Calculated properties

transition state in the aqueous oxidation of the Si-H bond of Si(GeH3)(SiH3)2-H (a cluster model of SiGe) by peracetic acid, 3 further explicit waters, etchant at 1 mol/L, one-step oxidation; at this point: Si-O forms, H-O forms, Si-H breaks, O-O breaks and H transfer / ωB97M-V/SMD//B3LYP-D4 / Si-H Wiberg bond order (bond to the leaving group) 0.66 / intrinsic atomic orbital charge on the central Si 0.38 e / intrinsic atomic orbital charge on the leaving H -0.10 e / Si-O Wiberg bond order (forming bond) 0.43
intermediate in the aqueous oxidation of the Si-H bond of Si(OH)3-H by H2O2 with NH3, 3 further explicit waters, etchant at 1 mol/L, its parts already together, multistep oxidation; at this point: adduct / ωB97M-V/SMD//B3LYP-D4 / Si-H Wiberg bond order (bond to the leaving group) 0.78 / intrinsic atomic orbital charge on the central Si 1.61 e / intrinsic atomic orbital charge on the leaving H -0.26 e